HSE06 gives neutral antisite Nb on the In sublattice (Nb(In)) in intermetallic NbV₄In (F4̄3m, cubic) (24-atom cell, from the pure elements) (remark: doubtful: it includes the strain energy of another functional's geometry) an E_f of -0.57 eV.